Simulation summary

## alpha-HfNCl, nanosheet, 2L
PBE0@PBE results
ionisation energy: 7.20 eV

## LiCl (Immm), Se substituting for Cl, under +1.6% of biaxial strain in the (110) plane, 1 in 16
revPBE results
total spin moment per cell: 1 μB
highest spin moment of any atom: 0.609 μB